* 4H-SiC, Al_C, polytype 4H, site C_h, q = -1, carrier scattering excluded, direction-averaged: HSE06 (partly with r²SCAN force constants) + T-matrix and Boltzmann transport (remark: the same calculation in r2SCAN missed its lab check on dopants that give free carriers; the defect's scattering is probably a little low; rough, as it's largely extrapolated to long waves; from a small supercell, whose images affect the defect strongly) kL (300 K, defect conc. 1e21 cm⁻³) 91.4 W/m·K